Within AM05, the (001) Mo2O6V surface (space group P42/mnm) (t_film = 8.3 Å) (remark: doubtful: the cell's symmetry or starting geometry may have kept it from a lower structure) is found to have a work function of 4.36 eV.
The (010) surface of Cu2O3 (space group Fdd2) (11.9 Å film) was studied in HSE06, where its E_vac − E_CBM equals 6.45 eV.